MnPdNiGa (I-4m2), (100) surface, 5.7 Å film; PET-OMat-S (machine-learned potential); surface energy 1.52 J/m2
ZrPd₄Zn₅(110) (P4/mmm), 6.5 Å film; r2SCAN meta-GGA; surface energy 1.37 J/m2
MgScCu₂(110) (Fm-3m), 6.7 Å film; r2SCAN+D3(BJ); surface energy 1.64 J/m2
RaZnPF(101) (P4/nmm), 7.6 Å film; HSEsol+SOC (remark: doubtful: it includes the strain energy of another functional's geometry); surface energy 0.60 J/m2
HfZr2TiN4 (C2/m), (010) surface, 4.7 Å film; r2SCAN+D3(BJ) (remark: doubtful: it includes the strain energy of another functional's geometry); surface energy 3.30 J/m2
MgZn2O3 (P-3m1), (10-10) surface, 10.4 Å film; r2SCAN meta-GGA; surface energy 2.61 J/m2
BaPd₄B(001) (Pnma), 17.9 Å film; r2SCAN meta-GGA; surface energy 0.98 J/m2
PbTe₃(100) (P4/nmm), 8.9 Å film; r2SCAN+rVV10 (remark: doubtful: it includes the strain energy of another functional's geometry); surface energy 0.33 J/m2
Nb₅VW₄(101) (P4/mmm), 9.4 Å film; HSE12 (remark: doubtful: it includes the strain energy of another functional's geometry); surface energy 3.38 J/m2
NiAu₅In₄(110) (C2/m), 11.8 Å film; r2SCAN meta-GGA; surface energy 0.80 J/m2
Ag₂ZnF₅(110) (Cmcm), 8.0 Å film; r2SCAN+SOC; surface energy 0.27 J/m2
Ti₃AsSe₃(0001) (P6₃/m), 5.3 Å film; DFT (PBEsol); surface energy 1.06 J/m2